DFT results

According to transition-state theory on optB88-vdW//r2SCAN+rVV10, the reaction O-H* + CoCp2 → O-Co(C5H5)* + CpH (CoCp2 = bis(cyclopentadienyl)cobalt) on methyl-terminated amorphous SiO2 with residual OH (2.8 Si-CH3 and 1.4 OH per nm²), a model of SiOCH (in-plane cell area 1.45 nm², pressure of the gas 10 Pa) (remark: r2SCAN+rVV10 missed its lab check on sticking probabilities; a spin crossing wasn't calculated; its electronic state is in doubt; one patch of a glass that a learned potential made; the slab may have a lower form) has a base-10 logarithm of the per-site net rate in s⁻¹ at 150 °C, assuming no competing reactions of -7.6, a base-10 logarithm of the per-site net rate in s⁻¹ at 250 °C, assuming no competing reactions of -5.4, a base-10 logarithm of the per-site net rate in s⁻¹ at 350 °C, assuming no competing reactions of -3.9 and a base-10 logarithm of the per-site net rate in s⁻¹ at 450 °C, assuming no competing reactions of -2.9.